Calculated properties

When an F atom (in C2HF3O2; bonded to C; one of 3 alike) of reacted CF3COOH (inserted into a surface Si-Si bond) on Si(100)-(2×1), with one H on each dimer atom (coverage 0.85 per nm²) is calculated with r2SCAN+rVV10 (remark: other products may be lower), the bond length F-C is 1.35 Å and the height above the adsorbate-free surface's top heavy atom is 3.8 Å.
We ran r2SCAN+rVV10 on an F atom (bonded to C) of intact adsorbed CH2F2 on amorphous Al₂O₃ with 7.2 OH groups/nm² (θ = 0.90 nm⁻²) (remark: one small patch, and a learned potential made the glass; the surface is metastable, as it has a lower form) and found that its bond length F-C is 1.35 Å and its height above the adsorbate-free surface's top heavy atom is 1.2 Å.
When an F atom (in CHF3, which has no bond to the surface; bonded to C; one of 3 alike) of reacted CF3 (turned into CHF3 (with H from the slab, with no bond to the surface)) on Ru(0001) fully covered with fcc-site H (θ = 0.99 nm⁻²) is calculated with r2SCAN+rVV10 (remark: other products may be lower), the bond length F-C is 1.34 Å and the height above the adsorbate-free surface's top heavy atom is 3.4 Å.